Computed values

1. AgErTe<sub>2</sub> in P-42<sub>1</sub>m, tetragonal: r2SCAN+rVV10 (remark: 4f moments left out) magnetic moment 0.00 μB per atom
2. Cu<sub>2</sub>Ge<sub>3</sub>As<sub>4</sub> in I-4m2, tetragonal: a learned potential, quasi-harmonic to first order, on a structure that the potential relaxed and DFT didn't mean linear thermal expansion at 300 K by a learned potential 5.8 10⁻⁶/K, mean linear thermal expansion from 300 to 1000 K by a learned potential 6.4 10⁻⁶/K, mean Grüneisen parameter at 300 K by a learned potential 0.72, thermal pressure coefficient at 300 K by a learned potential 1.32 MPa/K, thermal expansion along a at 300 K by a learned potential 8.7 10⁻⁶/K, thermal expansion along b at 300 K by a learned potential 8.7 10⁻⁶/K